DFT results

According to rev-vdW-DF2, the dissociation of adsorbed HCl into adsorbed Cl and H on the Si-terminated (112) surface of tetragonal MoSi2 at an initial fluorine coverage of 9.7 atoms/nm² (in-plane cell area 1.24 nm²) (remark: this method missed its lab check on clean surfaces' barriers; the surface itself rearranges; may include a further rebuilding of the surface) has a reaction barrier measured from the adsorbed reactant of 0.57 eV and a coverage-induced shift of the transition-state energy from its clean-surface value, both relative to the gas phase of 0.33 eV. According to r²SCAN+rVV10, a free-standing (111) film of 5 cation layers cut from polar orthorhombic (Pca21) ZrO2 (polar axis c, with 2 × (F⁻ added on the positive face and O replaced by F on the negative face) per 46 Å² cell) (remark: not checked against measurements; the k-mesh can miss a band edge) has an electron affinity χ of the positively poled surface, referenced to the bulk conduction band minimum of 2.24 eV and an electron affinity χ of the negatively poled surface, referenced to the bulk conduction band minimum of 2.23 eV.